DFT results

Q: What does CCSD(T)//ωB97X-D3(BJ) give for gaseous As(OMe) (name: methoxoarsenic) (remark: not checked against measurements)?
A: The vertical ionization potential is 8.22 eV, the adiabatic ionisation potential (AIP) is 7.99 eV, the vertical electron affinity is 0.74 eV, the adiabatic electron affinity (AEA) is 0.87 eV and the VDE (anion) is 0.92 eV.

Q: What does r2SCAN + T-matrix and Boltzmann transport give for interstitial Si in α-Al2O3 [R-3c] (charge +4, no free-carrier scattering, averaged over directions) (remark: this method missed its lab check on dopants that give free carriers; the defect's scattering is probably a little low)?
A: The lattice thermal conductivity κ_L (300 K, 1e17 defects/cm³) is 39.5 W m-1 K-1, the κ_lat(300 K) at a defect concentration of 1×10¹⁸ cm⁻³ is 39.3 W m-1 K-1, the lattice thermal conductivity at 300 K for a defect concentration of 1 × 10¹⁹ cm⁻³ is 37.5 W m-1 K-1, the phononic thermal conductivity at 300 K with 1 × 10²⁰ defects per cubic centimeter is 28.1 W m-1 K-1 and the κ_lat(300 K) at a defect concentration of 1×10²¹ cm⁻³ is 14.2 W m-1 K-1.

Task: estimate the LAK on r2SCAN geometries result for an O atom (bonded to 2 In and 2 Ga; 3.50 Å from the defect) at an O vacancy holding one H (charge +1; as H on metal; the missing O was bonded to 1 In and 2 Ga; nearest metals Ga at 1.8 Å, In at 2.2 Å, Ga at 2.9 Å, Ga at 3.4 Å and Ga at 3.6 Å) in In-Ga-Zn oxide (amorphous, 2:3:1 metal atomic ratio) (remark: such values missed their lab check; a learned potential made the glass; includes a lasting rearrangement of the glass; the sign means little, as η is near 1).
Answer: nuclear quadrupole coupling constant C_Q of ¹⁷O 2.56 MHz

Task: estimate the scalar-relativistic LDA result for a pair of neutral Cl and Cs atoms in vacuum (lowest electronic state found, head-on collision, by centre-of-mass energy) (remark: not checked against measurements).
Answer: r_min at 1 eV 1.980 Å, r_min at 3 eV 1.900 Å, r_min at 10 eV 1.715 Å, r_min at 30 eV 1.456 Å, r_min at 100 eV 1.149 Å and r_min at 300 eV 0.855 Å

Task: estimate the HSE06 hybrid DFT result for interstitial Ni in monoclinic ZrO2 [P21/c] (remark: a lower state may be missing; this method missed its lab check on levels).
Answer: ZPL for capture of a valence-band hole (initial charge state +1) 2.81 eV, lattice reorganization energy λ (h⁺ capture, initial q = +1) 1.32 eV, average phonon energy for hole capture in charge state +1 65 meV, lower limit on the Huang–Rhys factor for hole capture by a center of charge +1 20.4, classical barrier ΔE_b for non-radiative hole capture in the +1 charge state 0.42 eV and emission peak energy for radiative hole capture in charge state +1 1.49 eV

Q: What does r2SCAN ΔSCF on r2SCAN+rVV10 geometries give for a Mo atom (in C5MoO5; bonded to 5 C, and to 2 Pt of the surface) of the adsorbed product of the step Mo(CO)6 → Mo(CO)5* + CO* on clean Pt(111) surface (coverage 0.94 per nm²) (remark: not checked against measurements; the program warned about the relaxation's electronic state; the product may have lower forms; less sure for a transition metal in a compound)?
A: The Mo 3d5/2 binding energy plus the adsorbate-free surface's work function minus the 3d5/2 binding energy of Mo bonded to 6 C in gaseous molybdenum hexacarbonyl is -1.39 eV, the initial-state part of the Mo 3d5/2 shift (relative to Mo bonded to 6 C in gaseous hexacarbonylmolybdenum, after adding the adsorbate-free surface's work function) is 1.25 eV and the final-state (screening) part of the Mo 3d5/2 shift (relative to Mo bonded to 6 C in gaseous hexacarbonylmolybdenum, after adding the adsorbate-free surface's work function) is -2.64 eV.

Q: What does r2SCAN meta-GGA give for monoclinic P21/c HfO2 with 12.5% cation-site La doping and 3.12% of O sites vacant for charge compensation (stress-free, one quasi-random Hf28La4O62 cell) (remark: not checked against measurements)?
A: The smallest pseudocubic lattice constant is 5.198 Å, the intermediate pseudocubic lattice constant is 5.236 Å and the longest pseudocubic lattice constant is 5.354 Å.

Q: What does LDA on r2SCAN+rVV10 geometries give for the 180° domain wall on the (10-10) plane in wurtzite BeO (the zigzag inversion boundary IDB*, at +4% biaxial strain across the polar axis) (remark: not checked against measurements)?
A: The domain wall energy is 206.2 mJ/m² and the activation energy per unit area for moving the entire domain wall one step is 420.1 mJ/m².

Q: What does ωB97M-V with measured sublimation enthalpies give for the reaction MoI4(g) + 1/2 Si2H6(g) → Mo(s) + SiI4(g) + 3/2 H2(g) (remark: this method missed its lab check)?
A: The heat of reaction at 298 K (ΔH) is -2.95 eV.

Task: estimate the r2SCAN+rVV10 result for a surface Si atom (bonded to 2 Si and 3 Ti, and to N of the adsorbate; 0.1 Å above the adsorbate-free surface's top heavy atom) beside intact adsorbed NH2 on pristine (001) facet of C54-type TiSi2 (coverage 0.64 per nm²) (remark: the thin slab distorts; the surface is metastable, as it has a lower form).
Answer: shortest Si–Si bond 2.51 Å, length of the longest silicon–silicon bond 2.59 Å, length of the shortest silicon–titanium bond 2.63 Å, largest bond length d(Si–Ti) 2.89 Å and Si(surface)-N(adsorbate) bond distance 1.86 Å

Task: estimate the r2SCAN on HSE06 geometries result for Os in an interstitial position in elemental silicon-I (charge -1, spin 1/2, about D2d symmetry, nucleus: Si with 4 Si at 2.30 to 2.35 Å, 4.77 Å from the atom with the most spin, mean of 4 alike).
Answer: Voronoi atomic spin population ρ 0.001 electrons

Q: What does HISS give for Ir in an interstitial position in monoclinic hafnium(IV) oxide (net spin 1 μB at charge 0 and 0 μB at charge -1, in a metastable form at charge 0) (remark: one charge is never the lowest (negative U); the host also self-traps holes; such values missed their lab check)?
A: The vertical transition energy for radiative hole capture, initial charge state -1 is 3.05 eV and the vertical optical transition energy for hole ionization at q = 0 is 5.37 eV.